| compound | symmetry | case | method | remark | result |
|---|---|---|---|---|---|
| orthorhombic Tl2Fe3S4 | Ibam | - | GGA-PBEsol | - | mean density of states in a window of roughly ±0.4 eV centred on EF 0.713 states/eV per atom |
| tetragonal ZrS | P4/nmm | Mg_{Zr}, 5% Mg doping | HSE | - | mean density of states in a window of roughly ±0.4 eV centred on EF 0.430 states/eV per atom |
| Pd7PbAs2 | Fmmm | - | r²SCAN | doubtful: the cell's symmetry or starting geometry may have kept it from a lower structure | mean density of states in a window of roughly ±0.4 eV centred on EF 0.446 states/eV per atom |
| La8As3PSe4 | R-3m | Hf substituting for La (next to 2 As, 1 P and 3 Se), 1 in 16 | r2SCAN+SOC | - | mean density of states in a window of roughly ±0.4 eV centred on EF 0.430 states/eV per atom |
| triclinic Sr2Cu3AuSn4 | P1 | - | r²SCAN | - | mean density of states in a window of roughly ±0.4 eV centred on EF 0.365 states/eV per atom; mixing energy relative to SrCu2Sn2 and SrAu2Sn2 in the C2/m structure -0.874 meV per atom |
| trigonal ScAg3Zn8 | P3m1 | - | r²SCAN | - | mean density of states in a window of roughly ±0.4 eV centred on EF 0.336 states/eV per atom |
| Fe3Ge | Pm-3m | Sc substituting for Fe, 1 in 24 | r2SCAN+rVV10 | - | mean density of states in a window of roughly ±0.4 eV centred on EF 0.510 states/eV per atom; spin polarization around the Fermi energy -7.44 %; cell spin magnetic moment 58.95 μB; max. atomic spin moment ms 2.799 μB |
| orthorhombic HfAgZn14 | Amm2 | V_{Zn}^× (next to 12 Zn), 32-atom supercell | HSE | - | mean density of states in a window of roughly ±0.4 eV centred on EF 0.265 states/eV per atom |
| tetragonal MoPd6Al | P4/mmm | V_{Mo}^×, 32-atom supercell | r²SCAN | - | mean density of states in a window of roughly ±0.4 eV centred on EF 0.551 states/eV per atom; cell spin magnetic moment 0.001 μB; max. atomic spin moment ms 0.000 μB |
| cubic HfVCo4 | F-43m | Sc_{Hf}, substitution level 1/4 | r²SCAN | - | mean density of states in a window of roughly ±0.4 eV centred on EF 1.021 states/eV per atom; spin polarization around the Fermi energy -25.17 %; max. atomic spin moment ms 1.669 μB |
| InCoTiS3 | P21/m | Zr substituting for Ti, 1 in 6 | GGA-PBEsol | - | mean density of states in a window of roughly ±0.4 eV centred on EF 0.519 states/eV per atom; spin polarization around the Fermi energy -11.91 %; cell spin magnetic moment 5.144 μB; max. atomic spin moment ms 0.747 μB |
| trigonal Sc2C | P-3m1 | Ge_{C}, 11.1% Ge doping | r2SCAN+D3(BJ) | - | mean density of states in a window of roughly ±0.4 eV centred on EF 0.753 states/eV per atom |